Compound & Space group & System & Method & Remark & Result \\
\hline
GeH3Cl & Cmc21 & - & rVV10 & doubtful & hole effective mass (harmonic mean over directions) 1.323 m_0 \\
KCrOsO6 & P312 & - & DFT (PBEsol) & doubtful: two programs disagree under PBEsol & magnetic moment per atom 0.15 μB/atom \\
Ni7Mg & Fm-3m & - & DFT (PBEsol) & - & calculated electronic band gap 0.00 eV \\
Hf3In & P63/mmc, No. 194 & - & MACE-MPA-0 (machine-learned potential) & - & polycrystalline shear modulus in the Voigt-Reuss-Hill approximation 44.33 GPa; Young's modulus (Voigt–Reuss–Hill average) 117.5 GPa; elastic tensor component C11 170.7 GPa; elastic tensor component C12 107.0 GPa; elastic tensor component C13 66.97 GPa; elastic tensor component C33 185.4 GPa \\
AlGa7Se7Te & P3m1, No. 156 & pressure: 2 GPa & evGW0@PBEsol & - & calculated Eg^dir 1.742 eV \\
Cd5MgS6 & C222, No. 21 & - & RS-DDH & - & calculated electronic band gap 2.68 eV \\
VReFe4 & F-43m & +2% biaxial strain in the (001) plane & DFT (PBEsol) & - & E(ε) − E(0) 12.58 meV atom⁻¹; average of the two in-plane principal stresses (tension taken as positive) 8.101 GPa \\
GaAlPAs & Pmm2 & at 6 GPa & DFT (PBEsol) & - & unit cell dimension a 3.846 Å; unit-cell parameter b 3.850 Å; c lattice constant 5.437 Å; volumetric mass density 4.179 g/cm^3; mean NN distance 2.341 Å; smallest first-neighbour distance of gallium 2.326 Å \\